Simulation summary

| Crystal | System | Theory | Remark | Result |
|---|---|---|---|---|
| amorphous Al2O3 film surface with an areal OH density of 7.2/nm² | reaction C3H9OSi* + H2 → C3H10OSi + H* at a full inhibitor layer of hexamethyldisilazane (bound by SiMe3(NHSiMe3) + H* → SiC3H9* + SiC3H11N; 2.7 per nm²), lateral cell area 1.11 nm², under 10 Pa of gas | transition-state theory on ωB97M-V//r2SCAN+rVV10 | r2SCAN+rVV10 missed its lab check on layers' densities and losses; one patch of a glass that a learned potential made; the slab has a lower form | Arrhenius activation energy of the reaction from the adsorbed state (250 °C) 1.74 eV; log10 of the rate constant of the reaction from the adsorbed state in s⁻¹ (250 °C) -6.3; log10 of the reverse rate constant in s⁻¹ (250 °C) 6.7; Arrhenius activation energy of desorption of the gaseous product (250 °C) 1.25 eV; log10 of the rate constant of desorption of the gaseous product in s⁻¹ (250 °C) 6.3; log10 of the reaction probability per collision (250 °C) -20.0 |
| clean Cu(111) | reaction [C6H13S]* + Hf(NMe2)4 → NMe2* + [C6H13S]Hf(NMe2)3 (Hf(NMe2)4 = tetrakis(dimethylamido)hafnium) at a full inhibitor layer of hexanethiol (bound by HexSH → C6H13S* + ½ H2; 6.1 per nm²), lateral cell area 1.48 nm², under 10 Pa of gas | transition-state theory on r2SCAN+rVV10 | not checked against measurements; a surface atom is drawn up, over an unknown barrier; an inhibitor lifts off the surface, over an unknown barrier; from a constrained structure, not a true saddle; with estimated vibrations | Arrhenius activation energy of the reaction from the adsorbed state (250 °C) 3.97 eV; log10 of the prefactor of the reaction from the adsorbed state in s⁻¹ (250 °C) 9.9; log10 of the rate constant of the reaction from the adsorbed state in s⁻¹ (250 °C) -28.3; log10 of the reaction probability per collision (250 °C) -43.9 |
| amorphous HfO2 film surface with an areal OH density of 6.7/nm² | reaction [C4H4N]* + HfCp(NMe2)3 → NMe2* + [C4H4N]Hf(C5H5)(NMe2)2 (HfCp(NMe2)3 = (cyclopentadienyl)tris(dimethylamido)hafnium) at a full inhibitor layer of pyrrole (bound by pyrrole + OH* → C4H4N* + H2O; 3.3 per nm²), less one molecule per cell,, lateral cell area 1.19 nm², under 10 Pa of gas | transition-state theory on rev-vdW-DF2//r2SCAN+rVV10 | not checked against measurements; from a constrained structure, not a true saddle; one patch of a glass that a learned potential made; with estimated vibrations | Arrhenius activation energy of the reaction from the adsorbed state (250 °C) 1.25 eV; log10 of the rate constant of the reaction from the adsorbed state in s⁻¹ (250 °C) -1.7; log10 of the reverse rate constant in s⁻¹ (250 °C) 1.6; log10 of the reaction probability per collision (250 °C) -10.0 |
| bare Ru(0001) | reaction Ru(tmm)(CO)3 → C7H5O3Ru* + H* (by C-H scission; Ru(tmm)(CO)3 = tricarbonyl(trimethylenemethane)ruthenium) at a full inhibitor layer of pyridine (bound by pyridine → pyridine*; 2.5 per nm²), 1.57 nm² cell, gas at 10 Pa | transition-state theory on rev-vdW-DF2//r2SCAN+rVV10 | not checked against measurements; an unconfirmed saddle; the inhibitors move aside, over an unknown barrier; with estimated vibrations | Arrhenius activation energy of the reaction from the adsorbed state (250 °C) 1.21 eV; log10 of the rate constant of the reaction from the adsorbed state in s⁻¹ (250 °C) 0.8; log10 of the reverse rate constant in s⁻¹ (250 °C) 4.3; log10 of the reaction probability per collision (250 °C) -12.7 |